Calculated properties

the reaction cyclo[CH(SiI2)CHCHCHCH]* → (Cp)* + SiI2* on Ni/Si-terminated NiSi(010) (axes b < a < c) / harmonic transition-state theory on rev-vdW-DF2 (remark: this method missed its lab check on barriers; a bond is so stretched that an adsorbate may be little more than its pieces; the barrier may be far too high, as the path may not begin at the reactant's lowest pose) / decadic logarithm of the forward rate coefficient in s⁻¹ at 200 °C: 2.4 / decadic logarithm of the forward rate coefficient in s⁻¹ at 300 °C: 4.3 / decadic logarithm of the forward rate coefficient in s⁻¹ at 400 °C: 5.6
CuAu-ordered GaAlAs2 [P-4m2], Pd on Al's site, an ordered alloy / r²SCAN with HSE06 band edges / ZPL position for electron capture by a center of charge 0: 0.96 eV / structural relaxation energy after a defect of charge 0 captures an electron: 0.20 eV / average phonon energy ⟨ħω⟩ for electron trapping at a defect of charge 0: 24 meV / lower limit of the Huang-Rhys parameter for electron capture at q = 0: 8.2 / classical NMP barrier (e⁻ capture, initial charge state 0): 0.73 eV / emission linewidth at 300 K for electron capture by the 0 charge state: 0.25 eV
anatase (001) surface of TiO2, hydroxylated with 4.7 terminal OH per nm², band of the O-H stretch of weakly hydrogen-bonded OH bonded to Ti (2 modes per cell), cell area 1.3 nm² / r²SCAN+rVV10 (remark: such values missed their lab check in r2SCAN+rVV10; the real surface's full reconstruction is left out) / intensity-weighted mean harmonic frequency: 3582 1/cm / harmonic band position after H → D exchange: 2607 1/cm
bilayer of α-In2Se3-type Ga2Te3 (fourfold side down) with its upper layer shifted 5/12 of the cell's long diagonal from AbBcA AbBcA stacking, sites lettered from the bottom, anions in capitals, AbBcA BcCaB is at 1/3 / r²SCAN+rVV10 (remark: not checked against measurements; rough, as the gap is nearly or fully closed; a layer's own planes slip at some shifts, so it may keep its form only by symmetry) / energy relative to AbBcA BcCaB stacking: -1.31 meV per unit cell / vertical separation between the closest atomic planes of neighboring layers: 3.413 Å / electrostatic potential difference (vacuum above minus vacuum below): -1114.9 mV
bare tetragonal SrTiO3(001), TiO2-ended, ordered monolayer of the phosphonic acid C6H7O3P (R-PO(OH)2 → RPO3H* + H*, R = phenyl, H* on a surface anion) / rev-vdW-DF2 (remark: not checked against measurements; a small difference, which magnifies errors; at one density or more, not every molecule is bonded to the surface; at one density or more, protons moved, so the layer isn't quite the equation's product) / ΔE_rxn per additional molecule for a coverage change from 3.30 to 4.95 nm⁻² (exothermic if negative): -1.3 eV
aqueous PAA/HF oxidation of the Si-H bond, with Si(SiH3)(OH)2-H as a cluster model of silicon, nonconcerted oxidation, 3 additional explicit H₂O, 1 M preformed etchant complex / ωB97M-V/C-PCM//B3LYP-D4 (remark: this method missed its lab check) / G(reactant complex) − G(separated reactants) at 25 °C: 13.8 kJ mol⁻¹ / free energy of TS1 with respect to the isolated reactants at 25 °C (Si–O formation with 3 H transfers): 62.4 kJ mol⁻¹ / ΔG(INT) vs. separated reactants (adduct, 25 °C): 44.5 kJ mol⁻¹ / free-energy barrier height of TS2 vs. free reactants (H–O made, Si–H and O–O broken, 4 H transferred), 25 °C: 108.9 kJ mol⁻¹ / free energy of the product complex with respect to the isolated reactants at 25 °C: -461.3 kJ mol⁻¹
Zr4Al3 [P6/mmm], randomly placed Al atoms on Zr sites, 6.2 per 100 lattice sites, or 11% of the Zr sites / LDA on PBEsol geometries / Fermi-level DOS per atom: 0.54 states/(eV atom)
WC [P-6m2], vacancy-mediated cadmium diffusion, substitutional on the C site, paired with V_C / optB86b-vdW on r²SCAN geometries (remark: not checked against measurements; the host rearranges differently round the pair and the lone vacancy) / vacancy–solute binding energy, positive for attraction: 0.65 eV
Ir(Me-amd)(CO) adsorbed on Si-terminated IrSi(011) (axes b < a < c) precovered with 15.3 Si per nm², 1.57 nm² cell, Me-amd: N,N'-dimethylacetamidinate / rev-vdW-DF2 (remark: the surface itself rearranges; the layer is metastable) / total net Bader charge summed over the adsorbate atoms: -1.32 e / adsorption-induced work function shift Δφ: -0.72 eV / wavenumber of the stiffest harmonic adsorbate mode: 3081 1/cm
amorphous In-Ga-Zn oxide (In:Ga:Zn = 5:1:6), In atom (bonded to 6 O; 3.80 Å from the defect) at an O vacancy with one H 3.3 Å away (charge -1; as H on metal; the missing O was bonded to 2 In and 2 Zn; the metals nearest to the vacant site are In at 1.6 Å, Zn at 1.8 Å, Zn at 2.0 Å, Zn at 2.3 Å and Zn at 3.6 Å) / r2SCAN meta-GGA (remark: such values missed their lab check, which had only other elements; a learned potential made the glass; it may ionize in a larger cell; metals trap two of the electrons, and in HSE06 such forms are almost never as stable as charge +1; the sign means little, as η is near 1) / ¹¹⁵In nuclear quadrupole coupling constant (C_Q): 168 MHz / quadrupolar asymmetry parameter ηQ: 0.96
SiO2 glass of ordinary density modelled by the bond-switching method, one Cl2 molecule, static geometry at the minimum-energy site of one simulation cell, centre 3.42 Å from the closest atom of the guest-free glass, closest contact Cl···O = 3.04 Å / r²SCAN+rVV10 (remark: the glass is a bond-switching model) / molecular Bader charge: 0.00 e / intramolecular bond length: 1.987 Å / displacement of the most displaced atom of the amorphous host: 0.04 Å / strain energy stored in the glass: 0.00 eV
polar Pca2_1 ZrO2(001) slab between the (110) faces of two molybdenum electrodes shorted together, 8 cation planes thick, bcc Mo strained to fit the film, abrupt single-domain model, polarization counted from cubic fluorite, with 1/2 O added and 1/2 H added for each outermost cation at its top interface, at the bottom electrode / TASK on r²SCAN+rVV10 geometries (remark: the same calculation in r2SCAN+rVV10 missed its lab check; includes any change in the interface's bonding) / ΔφBn on switching P from pointing toward the electrode to pointing away from it: 0.03 eV
gaseous P(SiH3)2, name: bis(silyl)phosphorus / G0W0@ωB97X-D3(BJ)//ωB97X-D3(BJ) (remark: not checked against measurements) / binding energy of occupied level 13 counted down from the HOMO, degenerate levels counted once: 20.4 eV
reaction IrCp(CO)2* + O* → Ir(CO)2* + cyclo[CH(O)CHCHCHCH]* on Ir(211) precovered with 7.7 O per nm², surface cell area 1.82 nm² / rev-vdW-DF2 (remark: this method missed its lab check on clean surfaces' barriers; a lower path, on which other bonds change too, may exist; only an estimate, as no saddle converged; the clean surface's cell may differ in width; the clean surface's value is doubtful) / transition-state energy relative to that on the clean surface, both referenced to the gas phase: 4.01 eV
initially bare GaAs(110), after adsorbing 11.8 Br per nm², removal of one surface atom as AsBr3(g), 1.35 nm² cell / r²SCAN+rVV10 (remark: not checked against measurements; a rebuilt layer, which a real surface needn't reach; an upper bound) / lowest removal energy found among the sites, with any ligands supplied by the surface: 1.64 eV
Si, boron on a lattice site complexed with nickel in an interstitial position, charge 0, spin 1/2, about Cs symmetry, nucleus: Ni with 1 B at 2.10 Å and 7 Si at 2.44 to 2.77 Å, part of the defect and with the most spin / DD-PBE0 on HSE06 geometries (remark: transition-metal guests' couplings missed their lab check; another electronic state than HSE06's; the orbital term is left out, and may be large) / dipolar hyperfine parameter T for ⁶¹Ni (A∥ = A_iso + 2T): -13.7 MHz
clean monoclinic WO3(001) surface, etch step SOCl2(g) → 2 Cl (each on 1 W) + SO (on 1 O) (SOCl2 breaking its S-Cl bond), 1.08 nm² surface cell / r²SCAN+rVV10 (remark: not checked against measurements) / adsorption energy of the unreacted molecule (negative = exothermic): -0.67 eV / reaction energy relative to the separated reactants: -0.70 eV
isolated Hf adatom on single-layer WS2 / HSE06//r²SCAN+rVV10 (remark: the same calculation in r2SCAN+rVV10 missed its lab check on barriers; the adatom is metastable, as it's lower once it enters or rearranges the surface; functionals disagree on its spin) / hopping diffusion barrier E_hop along the lowest-barrier direction: 0.765 eV
β polymorph of Ga2O3 (C2/m) with 9.5×10²⁰ tantalum atoms per cm³ in place of 2.5% of its gallium atoms, periodic array of neutral dopants, site beside 6 O, at the undoped r2SCAN lattice, a competing form, moved to the site beside 4 O, site symmetry m / r2SCAN meta-GGA (remark: not checked against measurements) / energy relative to the preferred form with site symmetry m: 0.80 eV / ⟨dNN⟩ around Ta: 1.940 Å / shortest nearest-neighbour bond length at the tantalum atom: 1.872 Å / longest first-neighbour distance around the tantalum atom: 1.988 Å / displacement of the Ta atom from its ideal lattice site: 0.44 Å / magnetic moment per dopant atom: 0.97 μB
gas-phase ion-pair formation e⁻ + NiF(iPr-amd) → NiF⁻ + iPr-amd⁺ (rearranged) + e⁻, iPr-amd: N,N'-diisopropylacetamidinato / PBE0-D3(BJ)//ωB97X-D3(BJ) (remark: not checked against measurements; a ground state's spin is unsure) / thermochemical threshold at 0 K: 8.04 eV
third transition state for Hf–O bond cleavage in Hf(OH)3-OHf(OH)3 (HfO2 cluster model) by H3PO4 in water, 2 further explicit waters, etchant at 1 mol/L, a path on which the metal first binds the new group; at this point: H transfer / ωB97M-V/SMD//B3LYP-D4 / bond order (Wiberg) of the Hf–O linkage to the departing fragment: 0.52 / net atomic charge of the hafnium centre from intrinsic atomic orbitals: 1.72 e / leaving-oxygen IAO charge: -0.83 e
antipolar orthorhombic (Pbca) Hf0.5Zr0.5O2 with Si on 3.12% of the cation sites and uncompensated vacancies on 3.12% of the O sites, stress-free, one quasi-random Zr16Hf15SiO62 cell / DFT-LDA (remark: not checked against measurements; an electronic state is unsure) / shortest pseudocubic lattice parameter: 4.962 Å / bpc (apc ≤ bpc ≤ cpc): 4.983 Å / longest pseudocubic lattice constant: 5.198 Å
AlMe2(OiPr) adsorbed on GaN(0001), with OH on three in four of the top Ga atoms and H2O on the rest, coverage 0.95 per nm², reacted: AlC5H14O (with H from the surface, on O) / RPBE-D3//r²SCAN+rVV10 (remark: not checked against measurements; the slab has an unscreened polarization field; counts from the monomer, though the vapour can be largely dimers; the surface is metastable, as it has a lower form; other products may be lower) / ΔE_ads, reactive, from the gas phase (exothermic < 0): -1.83 eV
hydroxylated MgO(111) at a bridging-OH coverage of 13.1 per nm², band of the O-H stretch of hydrogen-bonded OH bonded to three Mg (the higher in wavenumber of 2 such; one mode per cell) at the reacting site after the step O-H* + Hf(NMe2)4 → O-Hf(NMe2)3* + HNMe2, cell area 0.9 nm² / r²SCAN+rVV10 (remark: not checked against measurements; the product may have lower forms) / out-of-plane IR intensity per cell: 94 km/mol